{"formula": "MnRhNiZn", "sg": "Pmmm, No. 47", "xc": "DFT-PBEsol", "incompressibility [GPa]": 189}
{"formula": "Cd6HgTe7", "sg": "R3m", "xc": "Stillinger-Weber (force field)", "incompressibility [GPa]": 43}